Computed values

CsLiCdS2 in P3m1 / MS1 / mean electron mass 0.26 electron masses